Computed values

Compound  Theory  Longest Zr–Cl bond in the adsorbed species [angstrom]
Zr(cyclo[CCHCHCHCH])CpCl2 adsorbed on Al-terminated D023-ZrAl3(110)  rev-vdW-DF2  2.77